Formula  Case  Functional  Remark  Decrease in the lattice contribution to the thermal conductivity at 300 K [%]  Defect contribution to the thermal resistivity at 300 K [m K/kW]
β-silicon carbide  substitutional Cd on the Si site (Cd_Si), defect charge +1, spin moment 3 μB, concentration 1·10²⁰ cm⁻³, neglecting scattering by free electrons and holes  HSE06 (partly with r²SCAN force constants) + T-matrix and Boltzmann transport  the same calculation in r2SCAN missed its lab check on dopants that give free carriers; the defect's scattering is probably a little low; leaves out scattering by the defect's spin or reorientation; may not be converged in the phonon mesh; from a small supercell, whose images affect the defect strongly  64  3.2